Task: estimate the DFT-PBEsol result for YLi4Ag (space group F-43m).
Answer: longitudinal wave speed c_L in a polycrystal 3.572 km s⁻¹, S-wave velocity of the polycrystalline material 1.597 km s⁻¹ and θ_D^el 204.8 K

Q: What does SevenNet-0 (machine-learned potential) give for Cs2AgRhF6 (space group Fm-3m)?
A: The longitudinal wave speed c_L in a polycrystal is 3.388 km s⁻¹, the S-wave velocity of the polycrystalline material is 1.515 km s⁻¹ and the θ_D^el is 193.2 K.